Simulation summary

the OH adsorbate on Ir(111) precovered with ethylcyclopentadienyl at an areal density of 1.2 nm⁻² (1.61 nm² cell) was studied in RPBE//rev-vdW-DF2 (remark: the same calculation in rev-vdW-DF2 missed its lab check on clean surfaces), where its formation energy (against H2O(g) and H2(g)) equals 0.58 eV. Within optB88-vdW//rev-vdW-DF2, Rh(cyclo[CCHCHCHCH])(CH2CHCHCH2) adsorbed on Rh(100) (remark: the same calculation in rev-vdW-DF2 missed its lab check; an adsorbate's ring lies on the surface, and has nearly left its metal) is found to have a formation energy (against Rh(s), CH4(g) and H2(g)) of 6.86 eV. Within DFT-r2SCAN, substitutional oxygen on the carbon site in the vicinity of the polar-face 4H-SiC/SiO$_2$ interface (0.1 Å into the amorphous SiO2 from interface 2, the C face, (000-1), of 4H-SiC against SiO2, at a site bonded to 4 Si, Fermi level at the VBM of 4H-SiC, against O2 molecules and graphite) (remark: one site in one model; not checked against measurements) is found to have a formation energy (charge +2) of -3.19 eV, a formation energy (charge +1) of -1.90 eV and a formation energy (charge 0) of -0.42 eV.